β-Si3N4(10-10) surface with 4.5 NH2 groups and 4.5 NH groups per nm², etch step (*N)3Si(NH2) + HCl(g) → (*N)3SiCl + NH3(g) (HCl replacing NH2), simulation box with 1.32 nm² in-plane area by RPBE//r2SCAN+rVV10 (remark: r2SCAN+rVV10 missed its lab check on barriers; a higher saddle may lie on the way; a lower path may exist; a proton is already shared or passed in the adsorbed state; the saddle covers only a later part of the step) -> barrier height ΔE‡ above the adsorbed pre-reaction complex 1.41 eV
amorphous SiO2 with a free OH density of 1.4 nm⁻², etch step (*O)SiF3 + HCl(g) → *OH + SiClF3(g) (HCl breaking the last Si-O back bond; once the site has reacted with 2 HF), initial d(Si-F) = 1.56, 1.57, 1.58 Å and d(Si-O) = 1.59 Å at the reacting Si, 1.59 Å bond broken, cell area 1.45 nm² by r2SCAN+rVV10 (remark: this method missed its lab check on barriers; one patch of a glass that a learned potential made; one site of one small amorphous model; the surface is metastable, as it has a lower form) -> barrier height ΔE‡ above the adsorbed pre-reaction complex 1.18 eV, energy of the transition state with respect to the infinitely separated reactants 0.91 eV, reverse activation energy relative to the adsorbed products 0.81 eV, effective barrier (largest energy rise from an earlier to a later state along the pathway, including desorption) 1.18 eV
pristine Pt(111) surface, reaction WF6 → WF5* + F* (dissociative adsorption), slab model with a 1.07 nm² lateral cell by rev-vdW-DF2//r2SCAN+rVV10 (remark: r2SCAN+rVV10 missed its lab check on barriers; a higher saddle may lie on the way; its electronic state is in doubt) -> ΔE‡ (from the adsorbed state) 1.22 eV, ETS − E(separated reactants) 0.97 eV, reverse barrier height Eb,rev 0.13 eV, energetic span of the reaction path (largest rise from any state to a later one) 1.22 eV
pristine Ni(111) surface, etch step CF4(g) → CF3 (on 1 Ni) + F (on 3 Ni) (CF4 breaking its C-F bond), periodic surface cell, 0.83 nm² in area by r2SCAN+rVV10 (remark: not checked against measurements) -> barrier height measured from the adsorbed state 1.71 eV, ETS − E_separated reactants 1.48 eV, transition-state energy relative to the final state, ETS − EFS 2.29 eV, effective barrier, defined as the largest rise from any state to a later state 1.71 eV
4H-SiC(0001) with 1 ML OH (one per top Si atom), reaction O-H* + WF6 → O-WF5* + HF (first ligand exchange), slab model with a 0.98 nm² lateral cell by r2SCAN+rVV10 (remark: this method missed its lab check on barriers; a lower path may exist; on the hexagonally stacked one of this polytype's two terraces) -> ΔE‡ (from the adsorbed state) 0.80 eV, ETS − E(separated reactants) 0.49 eV, reverse barrier (from the adsorbed state) 0.81 eV, overall reaction barrier, maximum energy rise from any state to a subsequent state, including product desorption 0.80 eV
pristine α-Al2O3(0001), ligand transfer O* + COF2 → O-COF* + F*, which hands F to a top Al atom (originally bonded to 3 O), periodic surface cell, 1.37 nm² in area by RPBE//r2SCAN+rVV10 (remark: not checked against measurements; a barrierless path may exist; a higher saddle may lie on the way; the saddle covers only a later part of the step) -> barrier height measured from the adsorbed state 0.21 eV, ETS − E_separated reactants -0.10 eV
otherwise H-covered Si(001)-2×1, reaction PCl3(g) → PCl2* + Cl* (dissociative adsorption) at neighbouring atoms of two dimers in one row (bare Si and bare Si), 2.36 nm² cell by r2SCAN+rVV10 (remark: this method missed its lab check on barriers) -> ΔE‡ (from the adsorbed state) 0.11 eV, ETS − E(separated reactants) -1.00 eV, reverse barrier height Eb,rev 2.29 eV
a-ZnSnO3, reaction Zn-O + H2O → Zn-OH + H-O of one molecule with one Zn-O bond, at a representative 2.06 Å Zn–O bond, with the attacked Zn coordinated by 5 O, and the leaving O by 2 Sn and 2 Zn at 104°, 109° and 110° to that bond by rev-vdW-DF2 on r2SCAN+rVV10 geometries (remark: barely checked against measurements; a learned potential made the glass; other bonds change too; probably about 0.2 eV too low, to judge by coupled cluster on molecules; the search is unsure in glasses with a metal; the highest of 2 saddles; the H passes by way of another atom; a higher saddle may lie on the way) -> barrier height from the molecule's lowest-energy configuration adjacent to the bond 0.32 eV
otherwise H-covered Ge(110), reaction GeH3SiH3(g) → GeH2SiH3* + H* (dissociative adsorption) at two bonded surface atoms (bare Ge and bare Ge), 1.36 nm² cell by rev-vdW-DF2//r2SCAN+rVV10 (remark: r2SCAN+rVV10 missed its lab check on barriers) -> ΔE‡ (from the adsorbed state) 0.76 eV, ETS − E(separated reactants) 0.38 eV, reverse barrier height Eb,rev 1.81 eV, energetic span of the reaction path (largest rise from any state to a later one) 0.76 eV
hydroxylated monoclinic HfO2 (-111) with terminal and bridging OH densities of 2.3 and 2.3 nm⁻² respectively, reaction O-H* + AlMeCl2 → O-AlCl2* + CH4 (first ligand exchange), simulation box cross-sectional area: 1.31 nm2 by rev-vdW-DF2//r2SCAN+rVV10 (remark: r2SCAN+rVV10 missed its lab check on barriers; a barrierless path may exist) -> intrinsic activation energy (adsorbed state to transition state) 0.78 eV, barrier height measured from the separated reactants -1.91 eV, reverse activation energy relative to the adsorbed products 1.44 eV
clean GaAs(001)-β2(2×4), reaction Si2H6(g) → SiH3* + SiH3* (dissociative adsorption) at the two atoms of one dimer (bare As and bare As), topmost dimer, cell area 2.55 nm² by HSE06-D3(BJ)//r2SCAN+rVV10 (remark: r2SCAN+rVV10 missed its lab check on barriers) -> ΔE‡ (from the adsorbed state) 2.15 eV, ETS − E(separated reactants) 1.42 eV, reverse barrier height Eb,rev 0.77 eV, energetic span of the reaction path (largest rise from any state to a later one) 2.15 eV
h-La2O3(0001), bare, etch step *OH + *OH → *O + H2O(g) (H2O forming from OH and a neighbouring OH; once the site has reacted with 2 HCl), simulation box with 1.20 nm² in-plane area by RPBE//r2SCAN+rVV10 (remark: not checked against measurements; other bonds change too; the initial surface may have a lower form) -> Ea 0.95 eV, reverse activation energy relative to the adsorbed products 0.48 eV, effective barrier (largest energy rise from an earlier to a later state along the pathway, including desorption) 0.95 eV
otherwise H-covered InN(0001), reaction B(C2H5)3(g) + NH2* → NH(B(C2H5)2)* + C2H6(g) (exchange with a surface group; the two bonds swap partners) at a surface In atom, H on three top atoms in four, a neighbouring In bears H, 1.30 nm² cell by r2SCAN+rVV10 (remark: not checked against measurements; the surface rearranged as it relaxed) -> ΔE‡ (from an intermediate) 1.38 eV, ETS − E(separated reactants) -0.37 eV, reverse activation energy from the adsorbed products 0.88 eV
(10-10) surface of ruthenium carrying 1.1 F per nm² on the terrace, etch step *RuO2F + *F → RuO2F2(g) (the Ru is an adatom, and takes F from the terrace), periodic surface cell, 0.92 nm² in area by rev-vdW-DF2//r2SCAN+rVV10 (remark: not checked against measurements; a higher saddle may lie on the way; its electronic state is in doubt; r2SCAN+rVV10's magnetism here may be an artefact; the initial surface has a lower form) -> Ea 1.31 eV, overall activation energy with desorption included, taken as the largest climb from any state to a later one 6.58 eV
clean AlN(000-1)-(2×2) surface with Al adatoms, reaction N2H4(g) → N2H3* + H* (dissociative adsorption; N2H3 goes to the Al adatom and H to the N rest atom) at an adatom and the nearest rest atom (bare Al and bare N), slab model with a 1.00 nm² lateral cell by HSE06-D3(BJ)//r2SCAN+rVV10 (remark: r2SCAN+rVV10 missed its lab check on barriers) -> ΔE‡ (from the adsorbed state) 0.57 eV, ETS − E(separated reactants) -1.67 eV, reverse barrier height Eb,rev 1.56 eV
clean InP(110), etch step (*P)2(*PF)InF → the surface without it + InF(g) (InF leaving; once the site has reacted with 1 F2), periodic surface cell, 1.47 nm² in area by rev-vdW-DF2//r2SCAN+rVV10 (remark: not checked against measurements; the products lie above the transition state; the saddle covers only part of the step) -> Ea 1.85 eV, overall activation energy with desorption included, taken as the largest climb from any state to a later one 1.99 eV
amorphous InGaZnO4 with an areal OH density of 6.9 groups/nm², reaction O-AlMeCl* + H2O → O-AlCl(OH)* + CH4 (co-reactant's ligand exchange; following O-H* + AlMe2Cl → O-AlMeCl* + CH4; the grafted Al is bonded to one O and one OH of the surface), slab model with a 1.16 nm² lateral cell by ωB97M-V//r2SCAN+rVV10 (remark: r2SCAN+rVV10 missed its lab check on barriers; a higher saddle may lie on the way; one patch of a glass that a learned potential made; other bonds change too; the barrier may be largely the molecule's release from another site) -> forward barrier, highest climb from a minimum to a saddle point 1.43 eV, ETS − E(separated reactants) 0.52 eV, reverse activation barrier, largest minimum-to-saddle rise 2.26 eV
(110) surface of tungsten carrying 0.9 F per nm² on the terrace, etch step *WF4 + *F → WF5(g) (the W is an adatom, and takes F from the terrace), periodic surface cell, 1.13 nm² in area by RPBE//r2SCAN+rVV10 (remark: not checked against measurements; a higher saddle may lie on the way) -> ΔE‡ from an intermediate 0.88 eV
hydroxylated wurtzite ZnO (10-10) with terminal OH, bridging OH and H2O densities of 3.0, 3.0 and 3.0 nm⁻² respectively, reaction O-H* + Si2Cl6 → O-Si(SiCl3)Cl2* + HCl (first ligand exchange; SiCl3 = trichlorosilyl), slab model with a 1.34 nm² lateral cell by HSE06-D3(BJ)//r2SCAN+rVV10 (remark: r2SCAN+rVV10 missed its lab check on barriers; a barrierless path may exist; a lower path may exist; a more strongly bound state lies off this path) -> ΔE‡ (from the adsorbed state) 0.43 eV
bare InAs(110), etch step *InCl2 + Cl2(g) → *InCl2-Cl + Cl (on 1 As) (Cl2 splitting its Cl-Cl bond; once the site has reacted with 2 Cl2), 1.57 nm² cell by r2SCAN+rVV10 (remark: not checked against measurements; a higher saddle may lie on the way; a lower path may exist; the saddle covers only a later part of the step; the saddle may be that of another motion) -> barrier height measured from the adsorbed state 0.42 eV, ETS − E_separated reactants -0.22 eV
a-La2Si2O7, reaction Si-O + HF → Si-F + H-O of one molecule with one Si-O bond, attack on Si with 4 O ligands, at one bond of length 1.61 Å selected for a low TS, leaving O attached to 1 Si and 2 La at 121° and 125° relative to the bond by rev-vdW-DF2 on r2SCAN+rVV10 geometries (remark: barely checked against measurements; a learned potential made the glass; other bonds change too; probably about 0.2 eV too low, to judge by coupled cluster on molecules; the search is unsure in glasses with a metal; includes the molecule's move from another atom, where it may react more easily; next to no barrier is left with zero-point energy; the attacked bond doesn't fully break) -> barrier height from the molecule's lowest-energy configuration adjacent to the bond 0.01 eV
a-SiOCN containing 11 at.% H (Si40O40N18C10H14 cell), reaction Si-C + H2S → Si-SH + H-C of one molecule with one Si-C bond, at the bond with the lowest TS energy found by r2SCAN on r2SCAN+rVV10 geometries (remark: barely checked against measurements; the glass is a bond-switching model; probably about 0.2 eV too low, to judge by coupled cluster on molecules) -> barrier height from the molecule's lowest-energy configuration adjacent to the bond 1.05 eV
beta-Ga2O3(010) bearing 2.9 terminal F/nm² and 8.7 bridging F/nm² after fluorination, etch step *GaF2 + HCl(g) → *GaF2-Cl + H (on 1 O) (HCl splitting its H-Cl bond), at a site with one Ga that starts bonded to F at 1.75, F at 1.99, O at 1.87, O at 1.87 and O at 2.05 Å, 1.37 nm² cell by RPBE//r2SCAN+rVV10 (remark: not checked against measurements; the surface is metastable, as it has a lower form) -> barrier height ΔE‡ above the adsorbed pre-reaction complex 0.52 eV, energy of the transition state with respect to the infinitely separated reactants 0.51 eV, back-reaction barrier 0.44 eV
HfF4(-111) surface, ligand transfer F* + SiCl2(CH3)2 → Cl* + SiFCl(CH3)2, which hands Cl to a top Hf atom (originally bonded to 6 F), periodic surface cell, 1.78 nm² in area by RPBE//r2SCAN+rVV10 (remark: r2SCAN+rVV10 missed its lab check on barriers) -> barrier height measured from the adsorbed state 0.59 eV, ETS − E_separated reactants 1.41 eV, reverse activation energy from the adsorbed products 0.45 eV